Computed values

Ba₂Au₇In (space group P-4m2); r2SCAN meta-GGA; ħω_p 4.16 eV; Fermi-surface rms average of v_F 6.57 ×10⁵ m/s; product of resistivity and mean free path 19.5 ×10⁻¹⁶ Ω m²; ω_p,min 3.83 eV; plasma frequency along the direction where it is highest 4.32 eV; ρλ product along the best axis 18.3 ×10⁻¹⁶ Ω m²
HfTi2PdN (space group P4/mmm); r2SCAN meta-GGA; ħω_p 3.28 eV; Fermi-surface rms average of v_F 3.70 ×10⁵ m/s; product of resistivity and mean free path 18.0 ×10⁻¹⁶ Ω m²; ω_p,min 3.20 eV; plasma frequency along the direction where it is highest 3.32 eV; ρλ product along the best axis 17.4 ×10⁻¹⁶ Ω m²
NaZnSb (space group P4/nmm); r2SCAN meta-GGA; ħω_p 1.23 eV; Fermi-surface rms average of v_F 3.98 ×10⁵ m/s; product of resistivity and mean free path 150 ×10⁻¹⁶ Ω m²; ω_p,min 0.38 eV; plasma frequency along the direction where it is highest 1.48 eV; ρλ product along the best axis 108 ×10⁻¹⁶ Ω m²
Zr2PS (space group R3m); r2SCAN meta-GGA; ħω_p 4.23 eV; Fermi-surface rms average of v_F 4.29 ×10⁵ m/s; product of resistivity and mean free path 12.4 ×10⁻¹⁶ Ω m²; ω_p,min 4.02 eV; plasma frequency along the direction where it is highest 4.64 eV; ρλ product along the best axis 9.91 ×10⁻¹⁶ Ω m²
V₄W₃Mo (space group Pmmm); r2SCAN meta-GGA; ħω_p 7.10 eV; Fermi-surface rms average of v_F 5.80 ×10⁵ m/s; product of resistivity and mean free path 6.55 ×10⁻¹⁶ Ω m²; ω_p,min 6.43 eV; plasma frequency along the direction where it is highest 7.63 eV; ρλ product along the best axis 5.63 ×10⁻¹⁶ Ω m²
SrCu₆Ge₂ (space group P4/mmm); r2SCAN meta-GGA; ħω_p 5.46 eV; Fermi-surface rms average of v_F 7.83 ×10⁵ m/s; product of resistivity and mean free path 13.3 ×10⁻¹⁶ Ω m²; ω_p,min 4.97 eV; plasma frequency along the direction where it is highest 5.69 eV; ρλ product along the best axis 12.1 ×10⁻¹⁶ Ω m²
NiMn2N2 (space group I4/mmm); r2SCAN meta-GGA; ħω_p 2.56 eV; Fermi-surface rms average of v_F 3.40 ×10⁵ m/s; product of resistivity and mean free path 29.4 ×10⁻¹⁶ Ω m²; ω_p,min 1.14 eV; plasma frequency along the direction where it is highest 3.03 eV; ρλ product along the best axis 21.8 ×10⁻¹⁶ Ω m²
Mg₂Ir₂Si₃ (space group C2/m); r2SCAN meta-GGA; ħω_p 4.77 eV; Fermi-surface rms average of v_F 7.58 ×10⁵ m/s; product of resistivity and mean free path 17.7 ×10⁻¹⁶ Ω m²; ω_p,min 3.62 eV; plasma frequency along the direction where it is highest 5.72 eV; ρλ product along the best axis 13.4 ×10⁻¹⁶ Ω m²